HSE06 (relaxed in HSE06) predicts that nitrogen substituting for oxygen in amorphous indium zinc oxide with In:Zn = 1:5 (at an O site originally bonded to Zn at 1.96 Å, Zn at 1.99 Å, Zn at 2.01 Å, Zn at 2.09 Å, Fermi level at the conduction band minimum, against ½N2 and ½O2) (remark: a learned potential made the glass; not checked against measurements, and a related check on crystals missed; one site in one model) has an E^f (q = +1) of 4.97 eV, an E^f (q = 0) of 4.58 eV and an E^f (q = -1) of 3.87 eV.

RPBE//rev-vdW-DF2 predicts that SiF2I bound to the silicon-terminated (10-11) face of hexagonal-phase MoSi2 (remark: the same calculation in rev-vdW-DF2 missed its lab check) has a formation energy with HF(g), SiH4(g), HI(g) and H2(g) as reference species of -2.99 eV.